## Au5Ge3Sr4 in Cm, No. 8, Zn substituting for Au (Zn_Au) (site 4 of 5), 1 in 15
hybrid DFT (HSE06) results
substitution energy E_sub: 0.5 eV

## I2S2Ti, Cl substituting for S (Cl_S) (site 1 of 2) in a sheet, 1 in 12
optPBE-vdW results
remark: doubtful: it includes the strain energy of another functional's geometry
substitution energy E_sub: 0.3 eV

## Ca2InZn3 in Cm, No. 8, Ag substituting for In (Ag_In), 1 in 4
optB88-vdW results
remark: doubtful: it includes the strain energy of another functional's geometry
substitution energy E_sub: 0.3 eV

## Ga2O4Sn in Ama2, No. 40, N substituting for O (N_O) (site 1 of 3), 1 in 24
r2SCAN+rVV10 results
remark: doubtful: it includes the strain energy of another functional's geometry
substitution energy E_sub: 4.3 eV

## B3Ga2P5 in Imm2, No. 44, Sn substituting for P (Sn_P) (next to 1 B), 1 in 15
r2SCAN-L results
remark: doubtful: it includes the strain energy of another functional's geometry
substitution energy E_sub: 2.7 eV

## ordered Sr0.5Ca0.5I2 in P2/m, No. 10, Te substituting for I (Te_I) (next to 1 Ca and 2 Sr), 1 in 16
r2SCAN+D3(BJ)-ATM results
substitution energy E_sub: 2.6 eV

## AgCo in R-3m, No. 166, Zn substituting for Co (Zn_Co), 1 in 16
DFT (PBEsol) results
substitution energy E_sub: -1.1 eV

## MnPd6Bi in P4/mmm, Pt substituting for Pd (next to 2 Bi, 2 Mn and 8 Pd), 1 in 24
hybrid DFT (HSE06) results
remark: doubtful: it includes the strain energy of another functional's geometry
substitution energy E_sub: 0.1 eV

## BiN2Sc4Sn in P-6m2, No. 187, O substituting for N (O_N), 1 in 8
hybrid DFT (HSE06) results
substitution energy E_sub: -1.6 eV

## trirutile-type MgO6Ta2, Sc substituting for Ta (Sc_Ta), 1 in 8
SevenNet-l3i5 (machine-learned potential) results
substitution energy E_sub: 3.3 eV

## rock-salt CZr in Fm-3m, No. 225, Pb substituting for Zr (Pb_Zr), 1 in 16
optB88-vdW results
remark: doubtful: it includes the strain energy of another functional's geometry
substitution energy E_sub: 7.8 eV

## Ge6Si5C3 in Cm, B substituting for C (next to 4 Ge), 1 in 6
DFT (PBEsol) results
substitution energy E_sub: -1.2 eV

## Al4Ir5Ta in P4/mmm, No. 123, Ti substituting for Ta (Ti_Ta), 1 in 4
hybrid DFT (HSE06) results
remark: doubtful
substitution energy E_sub: -0.2 eV

## stannite CdCu2Se4Sn, vanadium substituting for Cu, 1 in 8
DFT (PBEsol) results
remark: doubtful
substitution energy E_sub: 0.8 eV

## AsInRb in C2/m, No. 12, Si substituting for In (Si_In), 1 in 12
DFT (r2SCAN) results
remark: doubtful
substitution energy E_sub: 1.4 eV

## HgMgSe4Zn2 in I-42m, No. 121, I substituting for Se (I_Se), 1 in 16
r2SCAN+D3(BJ)-ATM results
remark: doubtful: it includes the strain energy of another functional's geometry
substitution energy E_sub: 1.3 eV